formula, space group, functional, density of states within about 0.4 eV of the Fermi level [states/eV per atom]
IrPt₂S₆, C2/m, vdW-DF-cx, 0.438